Crystal & Symmetry & System & Functional & Work function [eV] \\
\hline
SmNi3Ge3 & I4/mmm & (100) surface, no spin & r2SCAN & 4.18 \\